First-principles data

DFT-PBEsol predicts that the (10-11) surface of Nb4Rh (R-3m) (11.4 Å film) has a theoretical band gap of 0.00 eV.